{"compound": "amorphous In-Ga-Zn-O (In:Ga:Zn = 4:1:1)", "system": "In atom (bonded to 5 O and 1 H; to 6 O without the defect; 1.84 Å from the defect) at an O vacancy with one H 4.2 Å away (charge -1; as H on metal; the missing O was bonded to 1 In and 2 Ga; the metals nearest to the vacant site are Zn at 1.7 Å, In at 1.8 Å, In at 2.3 Å, In at 2.4 Å and Ga at 3.5 Å)", "method": "r²SCAN", "remark": "not checked against measurements; a learned potential made the glass; metals trap two of the electrons, and in HSE06 such forms are almost never as stable as charge +1; without the cell's charged background, about 0.2 eV higher per unit of positive charge; with the core hole its sign may differ", "ΔEB(In 1s, initial state) with respect to the pristine-film In average [eV]": 0.14, "initial-state chemical shift of the In 1s XPS binding energy from the same atom's defect-free value [eV]": -0.04}
{"compound": "non-crystalline In-Ga oxide of metal composition In:Ga = 1:2", "system": "In atom (bonded to 5 O; to 6 O without the defect; 3.64 Å from the defect) at an O vacancy (charge 0; the missing O was bonded to 1 In and 2 Ga; nearest metals Ga at 1.7 Å, In at 1.8 Å, Ga at 2.4 Å, Ga at 3.4 Å and Ga at 3.4 Å)", "method": "r²SCAN", "remark": "not checked against measurements; a learned potential made the glass; it may ionize in a larger cell; with the core hole its sign may differ", "ΔEB(In 1s, initial state) with respect to the pristine-film In average [eV]": 0.61, "initial-state chemical shift of the In 1s XPS binding energy from the same atom's defect-free value [eV]": 0.04}
{"compound": "amorphous In-Ga oxide (In:Ga = 2:1)", "system": "In atom (bonded to 6 O; 3.25 Å from the defect) at an O vacancy holding one H (charge -1; as H on metal; the missing O was bonded to 2 In and 1 Ga; nearest metals Ga at 1.8 Å, In at 2.0 Å, In at 2.4 Å, In at 3.4 Å and In at 3.5 Å)", "method": "r²SCAN", "remark": "not checked against measurements; a learned potential made the glass; it may ionize in a larger cell; metals trap two of the electrons, and in HSE06 such forms are almost never as stable as charge +1; includes a lasting rearrangement of the glass; without the cell's charged background, about 0.2 eV higher per unit of positive charge; with the core hole its sign may differ", "ΔEB(In 1s, initial state) with respect to the pristine-film In average [eV]": -0.23, "initial-state chemical shift of the In 1s XPS binding energy from the same atom's defect-free value [eV]": 0.05}
{"compound": "amorphous In-Ga-Zn-O (In:Ga:Zn = 3:2:1)", "system": "In atom (bonded to 5 O; to 6 O without the defect; 2.73 Å from the defect) at an O vacancy holding one H (charge +1; as H on metal; the missing O was bonded to 2 In, 1 Ga and 1 Zn; nearest metals Ga at 1.9 Å, Zn at 2.1 Å, In at 2.3 Å, In at 2.7 Å and In at 3.2 Å)", "method": "r²SCAN", "remark": "not checked against measurements; a learned potential made the glass; without the cell's charged background, about 0.2 eV higher per unit of positive charge; with the core hole its sign may differ", "ΔEB(In 1s, initial state) with respect to the pristine-film In average [eV]": 0.31, "initial-state chemical shift of the In 1s XPS binding energy from the same atom's defect-free value [eV]": 0.00}
{"compound": "amorphous In-Zn oxide (In:Zn = 1:3)", "system": "In atom (bonded to 6 O; to 5 O without the defect; 2.75 Å from the defect) at interstitial H (charge -1; as a hydroxyl; nearest metals Zn at 2.4 Å, Zn at 2.7 Å, Zn at 2.7 Å, In at 2.8 Å and In at 2.9 Å)", "method": "r²SCAN", "remark": "not checked against measurements; a learned potential made the glass; it may ionize in a larger cell; metals trap two of the electrons, and in HSE06 such forms are almost never as stable as charge +1; includes a lasting rearrangement of the glass; without the cell's charged background, about 0.2 eV higher per unit of positive charge; with the core hole its sign may differ", "ΔEB(In 1s, initial state) with respect to the pristine-film In average [eV]": -0.19, "initial-state chemical shift of the In 1s XPS binding energy from the same atom's defect-free value [eV]": -0.28}
{"compound": "amorphous In-Ga oxide (In:Ga = 1:1)", "system": "In atom (bonded to 6 O; to 5 O without the defect; 2.53 Å from the defect) at interstitial H (charge -1; as a hydroxyl; nearest metals In at 2.5 Å, In at 2.5 Å, In at 2.6 Å, In at 2.8 Å and Ga at 3.0 Å)", "method": "r²SCAN", "remark": "not checked against measurements; a learned potential made the glass; metals trap two of the electrons, and in HSE06 such forms are almost never as stable as charge +1; includes a lasting rearrangement of the glass; without the cell's charged background, about 0.2 eV higher per unit of positive charge; with the core hole its sign may differ", "ΔEB(In 1s, initial state) with respect to the pristine-film In average [eV]": 0.10, "initial-state chemical shift of the In 1s XPS binding energy from the same atom's defect-free value [eV]": 0.21}
{"compound": "amorphous In-Ga-Zn oxide (In:Ga:Zn = 5:1:3)", "system": "In atom (bonded to 6 O; 3.49 Å from the defect) at an O vacancy holding one H (charge +1; as H on metal; the missing O was bonded to 1 In, 1 Ga and 1 Zn; nearest metals Ga at 1.7 Å, Zn at 1.8 Å, In at 2.3 Å, Zn at 3.4 Å and In at 3.5 Å)", "method": "r²SCAN", "remark": "not checked against measurements; a learned potential made the glass; without the cell's charged background, about 0.2 eV higher per unit of positive charge; with the core hole its sign may differ", "ΔEB(In 1s, initial state) with respect to the pristine-film In average [eV]": -0.49, "initial-state chemical shift of the In 1s XPS binding energy from the same atom's defect-free value [eV]": -0.02}
{"compound": "amorphous In-Ga-Zn oxide (In:Ga:Zn = 2:1:2)", "system": "In atom (bonded to 6 O; 3.01 Å from the defect) at an O vacancy with one H 2.2 Å away (charge -1; as H on metal; the missing O was bonded to 3 In and 1 Ga; the metals nearest to the vacant site are Ga at 1.6 Å, In at 2.2 Å, In at 2.5 Å, In at 2.5 Å and Ga at 3.4 Å)", "method": "r²SCAN", "remark": "not checked against measurements; a learned potential made the glass; it may ionize in a larger cell; metals trap two of the electrons, and in HSE06 such forms are almost never as stable as charge +1; without the cell's charged background, about 0.2 eV higher per unit of positive charge; with the core hole its sign may differ", "ΔEB(In 1s, initial state) with respect to the pristine-film In average [eV]": -0.78, "initial-state chemical shift of the In 1s XPS binding energy from the same atom's defect-free value [eV]": -0.27}
{"compound": "amorphous In-Ga oxide (In:Ga = 3:1)", "system": "In atom (bonded to 6 O; 3.92 Å from the defect) at an O vacancy holding one H (charge +1; as H on metal; the missing O was bonded to 3 In and 1 Ga; nearest metals In at 2.0 Å, In at 2.1 Å, Ga at 2.1 Å, In at 2.7 Å and Ga at 3.7 Å)", "method": "r²SCAN", "remark": "not checked against measurements; a learned potential made the glass; without the cell's charged background, about 0.2 eV higher per unit of positive charge; with the core hole its sign may differ", "ΔEB(In 1s, initial state) with respect to the pristine-film In average [eV]": 0.39, "initial-state chemical shift of the In 1s XPS binding energy from the same atom's defect-free value [eV]": 0.00}
{"compound": "amorphous In2O3", "system": "In atom (bonded to 4 O; 3.60 Å from the defect) at an O vacancy (charge 0; the missing O was bonded to 4 In; nearest metals In at 1.9 Å, In at 2.0 Å, In at 2.4 Å, In at 2.5 Å and In at 3.6 Å)", "method": "r²SCAN", "remark": "not checked against measurements; a learned potential made the glass; it may ionize in a larger cell; with the core hole its sign may differ", "ΔEB(In 1s, initial state) with respect to the pristine-film In average [eV]": 0.32, "initial-state chemical shift of the In 1s XPS binding energy from the same atom's defect-free value [eV]": -0.02}
{"compound": "non-crystalline In-Zn oxide of metal composition In:Zn = 2:1", "system": "In atom (bonded to 6 O; 3.01 Å from the defect) at an O vacancy with one H 3.1 Å away (charge -1; as H on metal; the missing O was bonded to 3 In; the metals nearest to the vacant site are In at 1.5 Å, In at 2.1 Å, In at 2.4 Å, Zn at 2.4 Å and In at 3.6 Å)", "method": "r²SCAN", "remark": "not checked against measurements; a learned potential made the glass; it may ionize in a larger cell; metals trap two of the electrons, and in HSE06 such forms are almost never as stable as charge +1; includes a lasting rearrangement of the glass; without the cell's charged background, about 0.2 eV higher per unit of positive charge; with the core hole its sign may differ", "ΔEB(In 1s, initial state) with respect to the pristine-film In average [eV]": -0.28, "initial-state chemical shift of the In 1s XPS binding energy from the same atom's defect-free value [eV]": -0.10}
{"compound": "amorphous In-Ga-Zn-O (In:Ga:Zn = 10:1:1)", "system": "In atom (bonded to 6 O; 3.48 Å from the defect) at an O vacancy (charge +2; the missing O was bonded to 2 In and 1 Ga; nearest metals Ga at 2.1 Å, In at 2.4 Å, In at 2.4 Å, Zn at 2.9 Å and In at 3.5 Å)", "method": "r²SCAN", "remark": "not checked against measurements; a learned potential made the glass; without the cell's charged background, about 0.2 eV higher per unit of positive charge; with the core hole its sign may differ", "ΔEB(In 1s, initial state) with respect to the pristine-film In average [eV]": -0.37, "initial-state chemical shift of the In 1s XPS binding energy from the same atom's defect-free value [eV]": -0.03}
{"compound": "amorphous In-Ga-Zn-O (In:Ga:Zn = 3:1:1)", "system": "In atom (bonded to 6 O; 3.92 Å from the defect) at interstitial H (charge +1; as a hydroxyl; nearest metals Zn at 2.3 Å, In at 2.6 Å, In at 2.6 Å, In at 2.6 Å and In at 3.0 Å)", "method": "r²SCAN", "remark": "not checked against measurements; a learned potential made the glass; the structure isn't a minimum in HSE06; includes a lasting rearrangement of the glass; without the cell's charged background, about 0.2 eV higher per unit of positive charge; with the core hole its sign may differ", "ΔEB(In 1s, initial state) with respect to the pristine-film In average [eV]": 0.47, "initial-state chemical shift of the In 1s XPS binding energy from the same atom's defect-free value [eV]": 0.15}
{"compound": "non-crystalline In-Zn oxide of metal composition In:Zn = 1:2", "system": "In atom (with a share of the trapped electrons; neighbours O at 2.14, 2.15 and 2.20 Å; nearest metal Zn at 2.58 Å; 1.81 Å from the defect) at an O vacancy (charge 0; the missing O was bonded to 2 In and 2 Zn; nearest metals In at 1.8 Å, Zn at 1.8 Å, Zn at 2.5 Å, In at 2.7 Å and Zn at 3.1 Å)", "method": "r²SCAN", "remark": "not checked against measurements; a learned potential made the glass; with the core hole its sign may differ", "ΔEB(In 1s, initial state) with respect to the pristine-film In average [eV]": 0.28, "initial-state chemical shift of the In 1s XPS binding energy from the same atom's defect-free value [eV]": 0.40}
{"compound": "amorphous In-Ga-Zn-O (In:Ga:Zn = 2:1:1)", "system": "In atom (bonded to 6 O; 3.20 Å from the defect) at interstitial H (charge +1; as a hydroxyl; nearest metals Ga at 2.3 Å, In at 2.6 Å, In at 2.8 Å, Ga at 3.1 Å and In at 3.2 Å)", "method": "r²SCAN", "remark": "not checked against measurements; a learned potential made the glass; includes a lasting rearrangement of the glass; without the cell's charged background, about 0.2 eV higher per unit of positive charge; with the core hole its sign may differ", "ΔEB(In 1s, initial state) with respect to the pristine-film In average [eV]": 0.50, "initial-state chemical shift of the In 1s XPS binding energy from the same atom's defect-free value [eV]": -0.07}
{"compound": "amorphous In-Ga-Zn oxide (In:Ga:Zn = 1:1:2)", "system": "In atom (bonded to 5 O; to 6 O without the defect; 2.33 Å from the defect) at an O vacancy (charge +2; the missing O was bonded to 2 In and 2 Zn; nearest metals Zn at 2.3 Å, In at 2.3 Å, In at 2.3 Å, Zn at 2.8 Å and Zn at 3.2 Å)", "method": "r²SCAN", "remark": "not checked against measurements; a learned potential made the glass; without the cell's charged background, about 0.2 eV higher per unit of positive charge; with the core hole its sign may differ", "ΔEB(In 1s, initial state) with respect to the pristine-film In average [eV]": 0.26, "initial-state chemical shift of the In 1s XPS binding energy from the same atom's defect-free value [eV]": 0.83}